Task: estimate the rev-vdW-DF2 result for stepped Mo(321) with one Mo atom at a depth of 4.0 Å replaced by H (H sits at the side of the vacancy, whose formation is included).
Answer: height of H relative to the top atomic plane of the clean surface -4.72 angstrom, H displacement from the ideal lattice site 1.28 angstrom, d$_{min}$(H–Mo) 1.90 angstrom, Bader charge on H -0.36 e and maximum host-atom displacement 0.10 angstrom

Q: What does rev-vdW-DF2 give for substitutional H at the Mo site 1.2 Å below the Si-terminated (10$\bar{1}$1) surface of hexagonal MoSi$_2$ (H sits at the side of the vacancy, whose formation is included) (remark: metastable, as the impurity lies lower away from the site)?
A: The height of H relative to the top atomic plane of the clean surface is 0.65 angstrom, the H displacement from the ideal lattice site is 2.24 angstrom, the d$_{min}$(H–Si) is 1.52 angstrom, the Bader charge on H is -0.58 e and the maximum host-atom displacement is 0.96 angstrom.

Q: What does rev-vdW-DF2 give for stepped Ir(211) with one Ir atom at a depth of 4.6 Å replaced by H (H sits at the side of the vacancy, whose formation is included)?
A: The height of H relative to the top atomic plane of the clean surface is -5.75 angstrom, the H displacement from the ideal lattice site is 1.19 angstrom, the d$_{min}$(H–Ir) is 1.82 angstrom, the Bader charge on H is -0.02 e and the maximum host-atom displacement is 0.07 angstrom.

Q: What does rev-vdW-DF2 give for H substituting for one Si atom at a depth of 1.5 Å in Si-terminated IrSi(011) (axes b < a < c, H sits at the side of the vacancy, whose formation is included)?
A: The height of H relative to the top atomic plane of the clean surface is 0.05 angstrom, the H displacement from the ideal lattice site is 1.99 angstrom, the d$_{min}$(H–Ir) is 1.78 angstrom, the Bader charge on H is -0.10 e and the maximum host-atom displacement is 0.41 angstrom.